## rhombohedral MgSrC2O6 [R-3]
hybrid DFT (HSE06) results
enthalpy of formation: -2.27 eV per atom

## Mg2Cd2SSe3 [P3m1]
WC results
enthalpy of formation: -0.92 eV per atom